Tl2Pd3SeS (R3m) by PBEsol → density of states within about 0.2 eV of the Fermi energy 0.541 states/eV per atom, G_VRH 19.00 GPa, Hill Young's modulus EH 52.17 GPa, elastic constant C11 97.13 GPa, elastic constant C12 65.39 GPa, elastic constant C13 46.73 GPa